Calculated properties

WGeSi in P4/nmm, #129
functional: PBEsol
bulk modulus: 201 GPa

ordered ScTe0.8Se0.2 in I4/mmm, #139, spin-orbit: if heavy
functional: Eliashberg theory (on r2SCAN's linear response, with PBEsol's spin-orbit correction)
ξ0 (clean limit, r2SCAN + any SOC correction): 154 nm
relative width of the superconducting gap distribution on the Fermi surface in r2SCAN, with any spin-orbit coupling correction: 105 %
r2SCAN λ⟨ω²⟩ with spin-orbit correction where applied: 127 meV²